Calculated properties

1. indium gallium zinc oxide, oxygen recoil atom, layered, Ga/Zn-ordered structure, axes b < a < c, bonded to 3 In and 1 Zn, 182-atom cell at 0 K, kicked along [0.54 -0.85 1], 38° from pointing at a bonded neighbour, on a line that passes 0.7 Å from the O atom 4.7 Å ahead, one trajectory after a recoil of 18.8 eV: r²SCAN molecular dynamics (remark: may be off, as a trajectory didn't conserve energy well) d_min(In–In) reached in the cell 2.96 Å, In–O distance of closest approach in the simulation cell 1.56 Å, In–Zn distance of closest approach in the simulation cell 3.10 Å, d_min(O–O) reached in the cell 1.86 Å, O–Zn distance of closest approach in the simulation cell 1.65 Å, d_min(Zn–Zn) reached in the cell 2.93 Å